Simulation summary

## CuScCl4 [Pc, No. 7]
r²SCAN+D4 results
density: 2.99 g/cc
formation energy with respect to competing phases: 48 meV per atom

## Hf6AlPb2 [P-62m]
r²SCAN+rVV10 results
density: 12.80 g/cc
formation energy with respect to competing phases: 10 meV per atom
energy of cohesion: 5.80 eV atom⁻¹
DOS at E_F: 0.48 per eV per atom

## Pd3ZnPbS2 [R-3m]
GGA-PBEsol results
density: 8.38 g/cc
DOS at E_F: 0.27 per eV per atom

## Sr3PbS4 [P4/mmm, No. 123]
r²SCAN results
density: 4.54 g/cc
formation energy with respect to competing phases: 5 meV per atom
energy of cohesion: 4.52 eV atom⁻¹

## VO2(ClO2) [C2, No. 5]
r²SCAN results
density: 3.00 g/cc
formation energy with respect to competing phases: 182 meV per atom
energy of cohesion: 4.18 eV atom⁻¹

## lithium tetrafluoroaurate (LiAuF4) [Ibam, No. 72]
r²SCAN+rVV10 results
density: 6.29 g/cc
energy of cohesion: 3.41 eV atom⁻¹

## HfOBr [P4/nmm]
r²SCAN+rVV10 results
density: 8.31 g/cc
energy of cohesion: 5.96 eV atom⁻¹

## gallium oxide hydroxide (GaO(OH)) [R3m, No. 160]
r²SCAN+rVV10 results
density: 4.90 g/cc
formation energy with respect to competing phases: 31 meV per atom
energy of cohesion: 4.52 eV atom⁻¹
measured: GaO(OH) (phase not stated): density 5.23 g/cm³ (orthorhombic)

## La2Y2OsI4 [C2/c, No. 15]
r²SCAN results
density: 5.66 g/cc
formation energy with respect to competing phases: 44 meV per atom
energy of cohesion: 4.43 eV atom⁻¹

## In2Se3 [Imm2]
r²SCAN results
density: 5.16 g/cc
formation energy with respect to competing phases: 9 meV per atom
energy of cohesion: 3.16 eV atom⁻¹
measured: In2Se3 (hexagonal): density 5.8 g/cm³ (298 K); In2Se3 (phase not stated): cohesive energy 3.05 eV per atom (heats of formation)

## Ba3Ga2TiO8 [Pc, No. 7]
r²SCAN results
density: 5.88 g/cc
formation energy with respect to competing phases: 69 meV per atom
energy of cohesion: 5.61 eV atom⁻¹

## Li4MgSb2 [R-3m, No. 166]
r²SCAN results
density: 3.48 g/cc
formation energy with respect to competing phases: 49 meV per atom
energy of cohesion: 2.54 eV atom⁻¹

## Zr2Se3 [R3m, No. 160]
r²SCAN+D4 results
density: 5.92 g/cc
formation energy with respect to competing phases: 114 meV per atom
DOS at E_F: 0.33 per eV per atom

## LaCuSb2 [Cmcm, No. 63]
r²SCAN+rVV10 results
density: 7.49 g/cc
formation energy with respect to competing phases: 104 meV per atom
energy of cohesion: 4.23 eV atom⁻¹
DOS at E_F: 0.28 per eV per atom

## stishovite (silicon(IV) oxide)
r²SCAN results
density: 4.27 g/cc
formation energy with respect to competing phases: 143 meV per atom
energy of cohesion: 6.33 eV atom⁻¹
measured: density 4.3 g/cm³ (stishovite, approximate), cohesive energy 1809.7 kJ/mol (stishovite, 298 K, enthalpy of atomisation from thermochemical data)

## diiron phosphide (Fe2P) [P-62m, No. 189]
GGA-PBE results
density: 7.11 g/cc
formation energy with respect to competing phases: 10 meV per atom
energy of cohesion: 4.90 eV atom⁻¹
DOS at E_F: 0.95 per eV per atom
measured: density 6.9 g/cm³ (X-ray)